Task: estimate the r²SCAN+rVV10 result for TaCl5 adsorbed on amorphous HfO2 with 6.7 F per nm² (coverage 0.84 per nm², intact) (remark: not checked against measurements; one small patch, and a learned potential made the glass; the surface is metastable, as it has a lower form).
Answer: electronic adsorption energy ΔE_ads, exothermic negative -2.01 eV

Task: estimate the ωB97M-V//r²SCAN+rVV10 result for NH₂ adsorbed on fluorinated anatase TiO₂(001) with 4.7 terminal F per nm² (undissociated, 0.78 molecules/nm²) (remark: not checked against measurements; the real surface's reconstruction is left out).
Answer: electronic adsorption energy ΔE_ads, exothermic negative -1.02 eV

Task: estimate the optB88-vdW//rev-vdW-DF2 result for BH₃ adsorbed on a (111) iridium surface already carrying 1.9 acetylacetonate groups per square nanometer (1.61 nm² cell, acac: acetylacetonate) (remark: the same calculation in rev-vdW-DF2 missed its lab check on clean surfaces).
Answer: adsorbate binding energy (negative = attractive) -2.39 eV

Task: estimate the optB88-vdW//rev-vdW-DF2 result for Rh(acac)(CO)₂ adsorbed on Rh(211) precovered with 11.2 H per nm² (1.78 nm² cell, acac: acetylacetonate) (remark: the same calculation in rev-vdW-DF2 missed its lab check on clean surfaces).
Answer: adsorbate binding energy (negative = attractive) -2.86 eV

Task: estimate the HSE06-D3//r²SCAN+rVV10 result for BCl3 adsorbed on β-Si3N4(10-10) with 4.5 NH2 and 4.5 NH per nm² (coverage 0.76 per nm², intact) (remark: not checked against measurements).
Answer: electronic adsorption energy ΔE_ads, exothermic negative -1.91 eV

Q: What does vdW-DF2 give for Hf(NEtMe)4 adsorbed on bare TiN(111), ending in Ti (undissociated, 0.68 molecules/nm²) (remark: the same calculation in r2SCAN+rVV10 missed its lab check; at best metastable, as a reacted form is lower in r2SCAN+rVV10)?
A: The electronic adsorption energy ΔE_ads, exothermic negative is -1.56 eV.

Task: estimate the rev-vdW-DF2 result for CH₃CH₂OH adsorbed on I-precovered Mo(110) with 5.3 I atoms per nm² (1.12 nm² surface supercell) (remark: this method missed its lab check on clean surfaces; the layer rearranges into a higher form than its reference, and a lower one may exist).
Answer: adsorbate binding energy (negative = attractive) -0.80 eV and ΔE_ads relative to the clean surface (positive = weaker adsorption) 0.12 eV

Q: What does rev-vdW-DF2 give for PH3 adsorbed on bare ZrN(100) (coverage 0.73 per nm², intact) (remark: the same calculation in r2SCAN+rVV10 missed its lab check; the program warned about an electronic state)?
A: The electronic adsorption energy ΔE_ads, exothermic negative is -0.70 eV.

Q: What does HSE06-D3//r²SCAN+rVV10 give for PH₃* on bixbyite Y₂O₃(111) fluorinated to 9.3 F per nm² (undissociated, 0.52 molecules/nm²) (remark: not checked against measurements; one of several forms of this termination)?
A: The electronic adsorption energy ΔE_ads, exothermic negative is -0.57 eV.

Task: estimate the RPBE//rev-vdW-DF2 result for Cu(iPr-amd) adsorbed on Al/Cu-terminated θ-CuAl2(101) (iPr-amd: N,N'-diisopropylacetamidinate) (remark: the same calculation in rev-vdW-DF2 missed its lab check).
Answer: adsorbate binding energy (negative = attractive) -2.66 eV and ΔE_form (ref. Cu(s), CH₄(g), NH₃(g), H₂(g)) 8.21 eV

Task: estimate the optB88-vdW//rev-vdW-DF2 result for CH₃CCH(ads) on Ni₂Al₃(101̄1) with Al termination (remark: the same calculation in rev-vdW-DF2 missed its lab check).
Answer: adsorbate binding energy (negative = attractive) -2.72 eV and formation energy (reference species: CH₄(g), H₂(g)) 2.05 eV

Task: estimate the rev-vdW-DF2//r²SCAN+rVV10 result for TaCl₅ on the bare (101̄0) surface of wurtzite ZnO (undissociated, 0.75 molecules/nm²) (remark: not checked against measurements; at best metastable, as a reacted form is lower in r2SCAN+rVV10; a bond of the surface opens).
Answer: electronic adsorption energy ΔE_ads, exothermic negative -3.37 eV